Simulation summary

Within r2SCAN meta-GGA, an As_{Si} center (site 2 of 4) in Si₂Sn (#10) (on 1 of 16 sublattice sites) is found to have a substitution energy E_sub of 0.1 eV.
A Cr_{Pt} center in CuF₆Pt (#2) (on 1 of 6 sublattice sites) was studied in DFT (PBEsol), where its substitution energy E_sub equals -5.3 eV.